First-principles data

Formula & Symmetry & Case & Method & Remark & Result \\
\hline
AgPbF6 & P-1 & - & TASK & - & mean density of states in a window of roughly ±0.2 eV centred on E_F 0.486 states/eV per atom \\
tetragonal LaRhAs & I4₁md & biaxially strained by -1.5% in the (001) plane & GGA-PBEsol & - & mean density of states in a window of roughly ±0.2 eV centred on E_F 0.536 states/eV per atom; energy difference ΔE with respect to the unstrained lattice 3.165 meV/atom; ⟨σ_∥⟩ (tension positive) -1.606 GPa \\
KRhS2 & R-3m & - & PET-MAD-S 1.6 (machine-learned potential) & - & Hill shear modulus 44.73 GPa; Hill Young's modulus E_H 111.2 GPa; elastic constant C11 147.9 GPa; elastic constant C12 44.73 GPa; elastic constant C13 40.62 GPa; elastic constant C33 107.9 GPa \\
monoclinic La₂Zn₃Al & Cm & using the Y₂Zn₃Al cell parameters & r²SCAN & - & mean density of states in a window of roughly ±0.2 eV centred on E_F 0.604 states/eV per atom; polarization-averaged intraband plasma energy 3.458 eV; direction-averaged ρλ 16.93 10⁻¹⁶ Ω m² \\
Sc6TaVO2 & Fm-3m & - & SevenNet-0 (machine-learned potential) & - & longitudinal sound speed in the polycrystalline material 7.597 km s⁻¹; transverse sound velocity v_t of the polycrystalline aggregate 3.715 km s⁻¹; elastic-constant Debye temperature T_D 477.1 K \\
hexagonal Sr₃ZnGa₃Si₂ & P6̄2m & - & GGA-PBEsol & - & elastic constant C33 94.90 GPa; elastic constant C44 41.40 GPa; Hill-averaged Poisson ratio 0.247; longitudinal sound speed in the polycrystalline material 4.253 km s⁻¹; transverse sound velocity v_t of the polycrystalline aggregate 2.465 km s⁻¹; elastic-constant Debye temperature T_D 288.8 K \\
trigonal CoAg₃C₆P₆ & P3̄1m & - & PET-OMat-S (machine-learned potential) & doubtful: it relaxed to a cell whose proportions differ from the given one's by over 8%; without LO-TO splitting & ω_max(Γ) 1276 1/cm \\
RbCs2P & Fm-3m & - & vdW-DF3-opt1 & - & V/N 37.1 Å³ per atom \\